Computed values

r²SCAN gives D019 MoRh$_{3}$ (P6$_{3}$/mmc, No. 194) a plasma energy ħω_p of 4.9 eV, a Fermi-surface rms of the electron group velocity of 0.39 ×10⁶ m/s, an ω$_{log}$ of 21 meV, a root-mean-square phonon energy ħω_2 weighted by electron–phonon coupling of 22 meV, an electron-phonon coupling constant λ times mean square phonon energy of 230 meV² and a median phonon energy weighted by α²F(ω)/ω of 22 meV. r²SCAN predicts that BaZnSn intermetallic (P6$_{3}$/mmc, No. 194) has a plasma energy ħω_p of 1.5 eV, a Fermi-surface rms of the electron group velocity of 0.43 ×10⁶ m/s, an ω$_{log}$ of 9.4 meV, a root-mean-square phonon energy ħω_2 weighted by electron–phonon coupling of 12 meV, an electron-phonon coupling constant λ times mean square phonon energy of 17 meV² and a median phonon energy weighted by α²F(ω)/ω of 9.7 meV. r²SCAN predicts that TiIrPtZn (I-4m2) has a plasma energy ħω_p of 5.3 eV, a Fermi-surface rms of the electron group velocity of 0.69 ×10⁶ m/s, an ω$_{log}$ of 16 meV, a root-mean-square phonon energy ħω_2 weighted by electron–phonon coupling of 21 meV, an electron-phonon coupling constant λ times mean square phonon energy of 100 meV² and a median phonon energy weighted by α²F(ω)/ω of 16 meV. r²SCAN gives WNiP (P-62m) a plasma energy ħω_p of 2.9 eV, a Fermi-surface rms of the electron group velocity of 0.21 ×10⁶ m/s, an ω$_{log}$ of 19 meV, a root-mean-square phonon energy ħω_2 weighted by electron–phonon coupling of 26 meV, an electron-phonon coupling constant λ times mean square phonon energy of 610 meV² and a median phonon energy weighted by α²F(ω)/ω of 17 meV.